Calculated properties

| Formula | Space group | System | Theory | Result |
|---|---|---|---|---|
| Sr2PbSnO6 | No. 225 | - | HSE | theoretical direct band gap 1.369 eV |
| B27 titanium monosilicide | - | - | r²SCAN | mean density of states in a window of roughly ±0.2 eV centred on EF 0.277 states/eV per atom |
| TaNbP2 | No. 44 | (010) in-plane biaxial strain of +1% | DFT-LDA | E_strain 3.159 meV per atom; mean in-plane stress (negative in compression) 3.272 GPa |
| Pb2SnTiO6 | No. 123 | - | GGA-PBE | theoretical direct band gap 1.838 eV |